{"formula": "AlMe3 adsorbed on hydroxylated monoclinic HfO2(-111), with 2.3 terminal OH and 2.3 bridging OH per nm²", "case": "adsorbed without dissociation, 0.76/nm²", "xc": "r2SCAN+rVV10", "length of the shortest adsorbate-to-surface C-Hf bond [Å]": 2.42, "length of the shortest adsorbate-to-surface H-Hf bond [Å]": 2.27, "length of the shortest adsorbate-to-surface Al-O bond [Å]": 1.89, "largest change in Al-C bond length on adsorption [Å]": 0.236, "largest change in C-H bond length on adsorption [Å]": 0.014}
{"formula": "amorphous Ga2O3", "case": "O atom (bonded to 3 Ga; to 2 Ga without the defect; 3.65 Å from the defect) at interstitial H (charge -1; as a hydroxyl; nearest metals Ga at 2.5 Å, Ga at 2.5 Å, Ga at 2.6 Å, Ga at 2.7 Å and Ga at 2.7 Å)", "xc": "r2SCAN", "remark": "such values missed their lab check; a learned potential made the glass; metals trap two of the electrons, and in HSE06 such forms are almost never as stable as charge +1; includes a lasting rearrangement of the glass", "oxygen-17 quadrupolar coupling C_Q [MHz]": 4.83, "quadrupolar asymmetry parameter ηQ": 0.43}
{"formula": "step in which adsorbed N2H4 and adsorbed F react to give adsorbed NH2NH and adsorbed HF on Mo(321)", "xc": "rev-vdW-DF2", "d(N–H) at the transition state for the bond being cleaved [Å]": 1.74, "dTS(H-F), forming bond [Å]": 1.00, "transition-state imaginary-mode wavenumber with immobile slab atoms, sign dropped [cm⁻¹]": 95, "transition-state net Bader charge of the adsorbate [e]": -0.56, "ZPE(TS) − ZPE(reactant state) [eV]": -0.10}
{"formula": "gas-phase ion-pair formation e⁻ + SnMeCl3 → SnMeCl2⁺ + Cl⁻ + e⁻", "xc": "CCSD(T)//ωB97X-D3(BJ)", "remark": "not checked against measurements", "reaction threshold energy from thermochemistry at 0 K [eV]": 8.07}